Calculations on aluminum-site scandium next to a nitrogen vacancy (ScAl–VN) in AlN (aluminum nitride) (charge +3, atom: Sc with 4 N at 2.00 to 2.86 Å, part of the defect) with DFT (r2SCAN) yield a QTAIM atomic charge of Sc in the ground state of 1.81 e.
With DFT (r2SCAN), we obtain for Sc migration by the vacancy mechanism in NbC (Fm-3m) (on Nb's site, paired with a vacancy of Nb) a Q_Bader(Sc), lowest-energy state of 1.70 e, a magnetic moment of Sc in the lowest-energy state of 0 Bohr magnetons, a ΔV_rel (ground state) of -1.7 Å3 and a nearest scandium-carbon separation in the lowest-energy state of 2.27 angstrom.
With DFT (r2SCAN), we obtain for vacancy-assisted scandium migration in Re (rhenium) (#194) (occupying the Re lattice site, associated with a missing Re atom) a Q_Bader(Sc), lowest-energy state of 1.46 e, a magnetic moment of Sc in the lowest-energy state of 0 Bohr magnetons, a ΔV_rel (ground state) of 0.0 Å3 and a nearest scandium-rhenium separation in the lowest-energy state of 2.67 angstrom.
With DFT (r2SCAN), we obtain for vacancy-assisted scandium migration in Nb4N3 (#139) (occupying the Nb lattice site, associated with a missing Nb atom) a QTAIM (Bader) net atomic charge of Sc at the saddle point of 1.64 e, a local magnetic moment on Sc in the transition state of 0 Bohr magnetons, a transition-state relaxation volume of 4.6 Å3 and a nearest scandium-nitrogen distance at the transition state of 1.95 angstrom.